amorphous InGaZnO4 quenched at 3 K/ps, Zn atom (neighbours O at 1.97, 2.01, 2.04 and 2.09 Å; H at 1.81 Å; nearest metal Ga at 2.97 Å; 1.81 Å from the defect) at interstitial H (charge -1; as H on metal; nearest metals Zn at 1.8 Å, Zn at 2.0 Å, Ga at 2.0 Å, Ga at 2.8 Å and Zn at 3.1 Å) | HSE06 ΔSCF on r2SCAN geometries (remark: not checked against measurements; a learned potential made the glass; usually not the lowest form at this charge; without the cell's charged background, about 0.2 eV higher per unit of positive charge) | core-level Zn 2p binding-energy shift (relative to its element's mean in the defect-free film): -0.60 eV
bare TiN(100), F atom (bonded to Ti of the surface) of reacted HF (split into F (on Ti) and H (on Ti)), coverage 0.86 per nm² | RPBE ΔSCF on r2SCAN+rVV10 geometries (remark: its lab check passed, but had no case like this; other products may be lower) | core-level F 1s binding energy (from the Fermi level, calibrated to one measured line): 683.92 eV
β-Si3N4(0001) with 6.0 OH/nm² and 6.0 NH/nm², reaction O-H* + Ru(cymene)(chd) → O-Ru(cymene)(chd·H)* (Ru(cymene)(chd) = (1,3-cyclohexadiene)(p-cymene)ruthenium), slab cell with a surface area of 1.50 nm² | rev-vdW-DF2//r2SCAN+rVV10 (remark: not checked against measurements; the slab has a lower form) | reaction energy (from the separated reactants to the adsorbed products): -0.23 eV
gas-phase ion-pair formation e⁻ + MoCpF → MoF⁺ + Cp⁻ + e⁻ | r2SCAN-D4//ωB97X-D3(BJ) (remark: not checked against measurements) | thermochemical threshold energy at 0 K: 10.32 eV